DFT results

Calculations on N on O's site next to N on O's site in α-quartz GeO2 (space group P3121) (charge -1, spin 1/2, about C1 symmetry) with r2SCAN on HSE06 geometries (remark: this charge is never the stable one) yield a net spin on all the Ge atoms of 0.01 electrons, a net spin on all the N atoms of 0.94 electrons and a net spin on all the O atoms of 0.05 electrons.